Simulation summary

| Compound | Symmetry | Case | Method | Result |
|---|---|---|---|---|
| MgHgZn2TeSe3 | Cm, No. 8 | 50% unlike-species pairs, Cm ordering | r²SCAN | volume 27 Å3/atom |
| V3B2 | P4/mbm, No. 127 | - | vdW-DF3-opt2 | density of electronic states g(E) within roughly 0.2 eV on either side of the Fermi level 0.368 states/eV per atom |